First-principles data

With harmonic transition-state theory on optB88-vdW//rev-vdW-DF2, we obtain for the reaction Ru(Me-amd)2(CO)2* → Ru(Me-amd)2(CO)* + CO* on Ru(10-15) precovered with 5.9 NH per nm² (1.69 nm² cell, Me-amd: N,N'-dimethylacetamidinate) (remark: the same calculation in rev-vdW-DF2 missed its lab check on clean surfaces' barriers; the layer rearranges into a higher form than its reference, and a lower one may exist; the search may have missed a lower arrangement of the layer; any barrier to entering the layer is left out; may be too fast, as any rise to the separated fragments isn't counted) a log10 of the unblocked reaction probability per gas-surface encounter at 300 °C (no blocking by the layer) of 0.0.
With harmonic transition-state theory on RPBE//rev-vdW-DF2, we obtain for CH3CH(CH3)OH* → CH3CH(CH2)OH* + H* on Mo(110), 1.1 C6H5CH3 per nm² precoverage (surface cell area 1.75 nm²) (remark: any barrier to entering the layer is left out; may be too fast, as any rise to the separated fragments isn't counted) a log10 of the unblocked reaction probability per gas-surface encounter at 300 °C (no blocking by the layer) of -12.0.
Calculations on Si3H8(ads) → SiH3SiH2SiH2(ads) + H(ads) on WSi2(112) (tetragonal, Si termination, F precoverage 14.5 nm⁻²) (surface cell area 1.24 nm²) with harmonic transition-state theory on r²SCAN+rVV10//rev-vdW-DF2 (remark: the same calculation in rev-vdW-DF2 missed its lab check on clean surfaces' barriers; the layer has a lower arrangement that the search missed; the surface itself rearranges; counts from the reactant's rearranged layer; the top may be too high, as its layer is in a higher form than the reactant's; may include a further rebuilding of the surface) yield a log10 of the unblocked reaction probability per gas-surface encounter at 300 °C (no blocking by the layer) of -15.3.
With harmonic transition-state theory on optB88-vdW//rev-vdW-DF2, we obtain for the reaction Rh(EtCp)(chd)* → Rh(EtCp)* + chd* on Rh(211) precovered with 1.1 (EtCp) per nm² (1.78 nm² cell, chd: 1,3-cyclohexadiene) (remark: the same calculation in rev-vdW-DF2 missed its lab check on clean surfaces' barriers; DFT didn't follow the whole path; may be too fast, as any rise to the separated fragments isn't counted) a log10 of the unblocked reaction probability per gas-surface encounter at 300 °C (no blocking by the layer) of 0.0.
With harmonic transition-state theory on rev-vdW-DF2, we obtain for dissociation of adsorbed MoO2Br2 into MoOBr2* and O* on Si-terminated MoSi2(112) (tetragonal phase) bearing 4.0 N(CH3)2 per nm² (surface cell area 1.24 nm²) (remark: this method missed its lab check on clean surfaces' barriers; the surface itself rearranges; any barrier to entering the layer is left out; may be too fast, as any rise to the separated fragments isn't counted) a log10 of the unblocked reaction probability per gas-surface encounter at 300 °C (no blocking by the layer) of 0.0.
With harmonic transition-state theory on r²SCAN+rVV10//rev-vdW-DF2, we obtain for the decomposition of CH3CH2I* into CH2CH2I* and H* over Ir(111) with MeCp preadsorbed at 1.9 × 10¹⁴ cm⁻² (surface cell area 1.61 nm²) (remark: the same calculation in rev-vdW-DF2 missed its lab check on clean surfaces' barriers; any barrier to entering the layer is left out; further bonds break past the saddle) a log10 of the unblocked reaction probability per gas-surface encounter at 300 °C (no blocking by the layer) of 0.0.
With harmonic transition-state theory on rev-vdW-DF2, we obtain for Si3H8* → SiH3SiH2SiH2* + H* on Si-terminated IrSi(011) (b < a < c) with 8.9 Cl nm⁻² preadsorbed (surface cell area 1.57 nm²) (remark: this method missed its lab check on clean surfaces' barriers; the saddle has no imaginary mode on a rigid slab; any barrier to entering the layer is left out; DFT didn't follow the whole path) a log10 of the unblocked reaction probability per gas-surface encounter at 300 °C (no blocking by the layer) of -5.3.
With harmonic transition-state theory on rev-vdW-DF2, we obtain for the surface step Al(CH3)3(ads) → Al(CH3)2(ads) + CH3(ads) on Al/Ir-terminated IrAl(110) with a preadsorbed Cl coverage of 7.8 nm⁻² (surface cell area 1.02 nm²) (remark: this method missed its lab check on clean surfaces' barriers; the layer rearranges into a higher form than its reference, and a lower one may exist; any barrier to entering the layer is left out; only an estimate, as no saddle converged) a log10 of the unblocked reaction probability per gas-surface encounter at 300 °C (no blocking by the layer) of -2.0.
With harmonic transition-state theory on rev-vdW-DF2, we obtain for Ni(iPr-amd)2* → Ni(CH3CH(CH3)NC(CH3)NC(CH3)CH3)(iPr-amd)* + H* on Al/Ni-terminated NiAl(110) in the presence of 2.4 preadsorbed CH3 per nm² (1.64 nm² cell, iPr-amd: N,N'-diisopropylacetamidinate) (remark: this method missed its lab check on clean surfaces' barriers; the barrier may be far too high, as the path may not begin at the reactant's lowest pose; the surface itself rearranges; any barrier to entering the layer is left out; may be too fast, as any rise to the separated fragments isn't counted) a log10 of the unblocked reaction probability per gas-surface encounter at 300 °C (no blocking by the layer) of 0.0.
With harmonic transition-state theory on r²SCAN+rVV10//rev-vdW-DF2, we obtain for the reaction Ni(CH2CHCH2)(Cp)* → Ni(Cp)* + CH2CHCH2* on Ni/Si-terminated NiSi(111) precovered with 2.6 N(CH3)2 per nm² (1.16 nm² cell) (remark: the same calculation in rev-vdW-DF2 missed its lab check on clean surfaces' barriers; the barrier may be too high, as the path starts above the reactants' lowest state; the layer rearranges into a higher form than its reference, and a lower one may exist; any barrier to entering the layer is left out; may be too fast, as any rise to the separated fragments isn't counted) a log10 of the unblocked reaction probability per gas-surface encounter at 300 °C (no blocking by the layer) of -1.4.
With harmonic transition-state theory on RPBE//rev-vdW-DF2, we obtain for the reaction Si2Cl6* → SiCl2SiCl3* + Cl* on Si-terminated NbSi2(10-12) precovered with 7.8 Cl per nm² (surface cell area 1.53 nm²) (remark: the surface itself rearranges; counts from the reactant's rearranged layer; only an estimate, as no saddle converged; may be too fast, as any rise to the separated fragments isn't counted) a log10 of the unblocked reaction probability per gas-surface encounter at 300 °C (no blocking by the layer) of -40.7.
With harmonic transition-state theory on RPBE//rev-vdW-DF2, we obtain for the reaction Sc(acac)3* → Sc(acac)2* + acac* on Al/Sc-terminated Al3Sc(111) precovered with 4.9 CH3 per nm² (2.03 nm² cell, acac: acetylacetonate) (remark: DFT didn't follow the whole path; may be too fast, as any rise to the separated fragments isn't counted) a log10 of the unblocked reaction probability per gas-surface encounter at 300 °C (no blocking by the layer) of -42.0.